Simulation summary

With r2SCAN+rVV10, we obtain for a 6-atom In cluster on monolayer h-BN (lowest flat-lying form) a minimum In–In distance within the cluster of 2.84 Å, a shortest interatomic distance to N in the surface of 3.49 Å, an overall charge state of the cluster from Bader charge analysis of 0.15 e, a total Hirshfeld spin moment of the cluster of 0.0 μB and a cluster–support adhesion energy, E$_{adh}$ (gas-phase cluster fixed in the adsorbed geometry as reference, positive for binding) of 0.98 eV.
With optB88-vdW//r2SCAN+rVV10, we obtain for the reaction O-[C3H9Si]* + Ru(EtCp)2 → O-Ru(EtCp)* + [C3H9Si]EtCp (Ru(EtCp)2 = bis(ethylcyclopentadienyl)ruthenium) at a full inhibitor layer of (dimethylamino)trimethylsilane (bound by SiMe3(NMe2) + H* → SiC3H9* + C2H7N; 3.9 per nm²) on amorphous Ta$_2$O$_5$ with 4.7 OH/nm² (surface cell area 1.27 nm²) (remark: not checked against measurements; from a constrained structure, not a true saddle; one patch of a glass that a learned potential made; the slab has a lower form) a ΔE$_{TS}$ (vs. separated reactants) of 5.55 eV.
Calculations on gaseous Co(MeCp)H (name: hydrido(methylcyclopentadienyl)cobalt) with ωB97M-V//ωB97X-D3(BJ) (remark: the doublet is spin-contaminated, so the true gap may differ much) yield an electronic energy of the doublet relative to the quartet of 0.65 eV.
Calculations on an O atom (bonded to 2 Ga and 1 Zn at 1.87 to 2.01 Å) in amorphous indium gallium zinc oxide with an atomic ratio of In:Ga:Zn = 1:2:1 (quenched, defect-free, sample ID 1) with HSE06 on r2SCAN geometries (remark: such values missed their lab check; a learned potential made the glass) yield an oxygen-17 quadrupolar coupling C_Q of 4.43 MHz.
Calculations on gaseous SiH4 (name: silane) with ωB97M-V//ωB97X-D3(BJ) yield an energy change of the cation on relaxation from the neutral geometry (with rearrangement) of -1.64 eV.
Calculations on the gas-phase dissociation FeCpEt(CO)⁻ (rearranged) → FeCp(CO) + C2H5⁻ with ωB97M-V//ωB97X-D3(BJ) (remark: not checked against measurements; the double hybrid and the other functionals disagree) yield a dissociation energy (T = 0 K) of 2.91 eV.
Calculations on the gas-phase dissociation SnH2(PMe3) → SnH2 + PMe3 with B2GP-PLYP-D3(BJ)//ωB97X-D3(BJ) (remark: not checked against measurements) yield a dissociation energy at 0 K of 1.27 eV.
With DD-PBE0, we obtain for interstitial oxygen in amorphous InGaZnO$_4$ quenched at 3 K/ps (at a site where it rests at charge 0 as a peroxide ion, with O bonded to Ga at 1.89 Å, Zn at 2.01 Å, Ga at 2.27 Å, and O bonded to Ga at 1.96 Å, Zn at 2.26 Å) (remark: a learned potential made the glass; not checked against measurements, and a related check on crystals missed; one site in one model) a (0/2−) charge transition level below the CBM of 1.40 eV and a (0/2−) charge transition level above the VBM of 2.12 eV.
With scalar-relativistic r2SCAN, we obtain for a free pair of neutral nickel and palladium atoms (spin-polarized (unrestricted), lowest state found) a mean-square total spin ⟨S²⟩ at a distance of 0.3 Å of 0.00, a mean-square total spin ⟨S²⟩ at a distance of 0.35 Å of 0.00, a mean-square total spin ⟨S²⟩ at a distance of 0.4 Å of 0.00, a mean-square total spin ⟨S²⟩ at a distance of 0.45 Å of 0.00, a mean-square total spin ⟨S²⟩ at a distance of 0.5 Å of 0.95 and a mean-square total spin ⟨S²⟩ at a distance of 0.6 Å of 0.00.
With transition-state theory on PBE0-D3(BJ), we obtain for the gas-phase reaction ZnMe(NiPr2) → ZnHMe + iPrN=CMe2 (remark: not checked against measurements) a log10 of the high-pressure-limit unimolecular rate constant k∞ in s⁻¹ at 200 °C of -5.1, a log10 of the high-pressure-limit unimolecular rate constant k∞ in s⁻¹ at 300 °C of -1.9 and a log10 of the high-pressure-limit unimolecular rate constant k∞ in s⁻¹ at 400 °C of 0.4.
With r2SCAN+rVV10, we obtain for tris(N,N'-diisopropylformamidinato)yttrium adsorbed on α-cristobalite SiO2(101) with 4.9 single silanols per nm² (molecular adsorption, coverage 0.61 nm⁻²) (remark: this method missed its lab check) an E$_{ads}$ (negative for stable adsorption) of -1.21 eV.
With HSE06 hybrid DFT, we obtain for orthorhombic NbCoSi (Pnma, No. 62) (r²SCAN geometry, b < a < c setting) a ρλ along the a axis at constant λ of 63.4 ×10⁻¹⁶ Ω m², a resistivity–mean free path product for transport along b, constant-λ approximation of 35.7 ×10⁻¹⁶ Ω m², a resistivity–mean free path product for transport along c, constant-λ approximation of 44.2 ×10⁻¹⁶ Ω m² and a ρ$_{0λ}$ from the directionally averaged conductivity in the constant-mean-free-path approximation of 45.2 ×10⁻¹⁶ Ω m².
Calculations on Hf replacing Zn in cubic ZnTe (F$\bar{4}$3m, No. 216) with r2SCAN+rVV10 (remark: this charge state isn't settled) yield a nearest-neighbour Hf–Te distance, charge state 0 of 2.78 Å and a magnitude of the Hf displacement from its lattice site for defect charge 0 of 0.01 Å.
Calculations on the aqueous conversion of [MoO2F(OH)(H2O)2] (distorted octahedral, singlet) to [MoO2F(OH)] (tetrahedral, singlet) (water gained or lost referenced to the liquid) with PBE0-D3(BJ)/SMD//B3LYP-D4 with no outer waters (remark: not checked against measurements) yield a ΔG°(25 °C) of 0.3 kJ/mol.
Calculations on interstitial-type H defect near the boundary of non-crystalline Al$_2$O$_3$ on non-crystalline InGa$_3$Zn$_2$O$_8$ (0.6 Å from interface 1 in a-InGa$_3$Zn$_2$O$_8$, bonded to 1 O for q = +1 and to 1 Zn for q = -1) with r2SCAN meta-GGA (remark: one site in one model; one charge is only metastable; the glass itself may hold the carrier; its depth differs with its charge; the same calculation in HSE06 missed its lab check) yield a thermodynamic transition level ε(+1/-1) relative to the valence band maximum of amorphous InGa$_3$Zn$_2$O$_8$ of 2.64 eV.
With optB88-vdW//r2SCAN+rVV10, we obtain for the reaction Ru(tmm)(CO)3 → C7H5O3Ru* + H* (by C-H scission; Ru(tmm)(CO)3 = tricarbonyl(trimethylenemethane)ruthenium) on clean Co(0001) surface (surface cell area 0.84 nm²) (remark: not checked against measurements) a ΔE, separated reactants → adsorbed products of -2.41 eV.